First-principles data

amorphous HfO$_{2}$ with 6.7×10¹⁴ OH/cm², tetrakis(dimethylamido)hafnium adsorbed on a full inhibitor layer of octylphosphonic acid (bound by OctPO3H2 + OH* → PC8H17O3* + H* + H2O; 5.0 per nm²), less one molecule per cell,, A = 1.19 nm² per cell by transition-state theory on HSE06-D3(BJ)//r²SCAN+rVV10 (remark: not checked against measurements; one patch of a glass that a learned potential made; the reference layer relaxed to a lower form; with estimated vibrations) => log10(k$_{des}$/s⁻¹) for molecular desorption at 150 °C 11.4, log10(k$_{des}$/s⁻¹) for molecular desorption at 250 °C 12.9
bare Ru(0001), reaction Si(NCO)4 → Si(NCO)3* + NCO*, 1.01 nm² cell, gas at 10 Pa by transition-state theory on optB88-vdW//r²SCAN+rVV10 (remark: r2SCAN+rVV10 missed its lab check on sticking probabilities; a lower path may exist) => activation energy for reaction out of the adsorbed state from the Arrhenius equation at 250 °C 1.01 eV, common logarithm of the forward reaction rate coefficient (per second, from the adsorbed state) at 250 °C 3.4, log10 of the reverse rate constant in s⁻¹ at 250 °C 5.2, log10 of the one-way (forward) rate per site in s⁻¹ at 250 °C, with no reverse reaction 3.3
bare Cu(111) surface, SiH3(NSi2H6) adsorbed on a full inhibitor layer of butanethiol (bound by BuSH → C4H9S* + ½ H2; 6.1 per nm²), A = 1.48 nm² per cell by r²SCAN+rVV10 => shortest distance from the molecule's Si to an inhibitor's H 2.99 Å, Si height of the precursor above the pristine layer's top heavy atom 3.5 Å, net Bader charge of the adsorbed molecule 0.01 e
amorphous SiO$_{2}$ with 4.1×10¹⁴ OH/cm², GaCl3 adsorbed on a full inhibitor layer of (dimethylamino)trimethylsilane (bound by SiMe3(NMe2) + H* → SiC3H9* + C2H7N; 2.8 per nm²), A = 1.45 nm² per cell by transition-state theory on r²SCAN+rVV10 (remark: not checked against measurements; one patch of a glass that a learned potential made; the slab has a lower form; with estimated vibrations) => molecular desorption activation energy from the local Arrhenius slope at 250 °C 0.70 eV, log10 of the attempt frequency for molecular desorption in s⁻¹ at 250 °C 18.1, log10(k$_{des}$/s⁻¹) for molecular desorption at 150 °C 9.7, log10(k$_{des}$/s⁻¹) for molecular desorption at 250 °C 11.3, log10(k$_{des}$/s⁻¹) for molecular desorption at 350 °C 12.4
bare (100) face of TiN, reaction Hf(MeCp)2Me2 → C14H19Hf* + H* (by C-H scission, with the H going to the surface's N; Hf(MeCp)2Me2 = dimethylbis(methylcyclopentadienyl)hafnium), 1.78 nm² supercell, gas pressure 10 Pa by transition-state theory on r²SCAN+rVV10 (remark: this method missed its lab check on sticking probabilities; with estimated vibrations) => log10 A (s⁻¹), reaction from the adsorbed state, 250 °C 12.3, common logarithm of the forward reaction rate coefficient (per second, from the adsorbed state) at 250 °C 2.1
bare W(110) surface, reaction Hf(NMe2)4 → C8H23HfN4* + H* (by C-H scission; Hf(NMe2)4 = tetrakis(dimethylamido)hafnium) at a full inhibitor layer of butyltrihydroxysilane (bound by Si(nBu)(OH)3 → SiC4H11O3* + ½ H2; 5.4 per nm²), less one molecule per cell,, 1.48 nm² supercell, gas pressure 10 Pa by transition-state theory on rev-vdW-DF2//r²SCAN+rVV10 (remark: not checked against measurements; from a constrained structure, not a true saddle; the final products' energy is unknown; the reference layer relaxed to a lower form; with estimated vibrations) => log10 of the net rate per site in s⁻¹ at 150 °C, ignoring competing reactions -63.0, log10 of the net rate per site in s⁻¹ at 250 °C, ignoring competing reactions -52.3, log10 of the net rate per site in s⁻¹ at 350 °C, ignoring competing reactions -44.9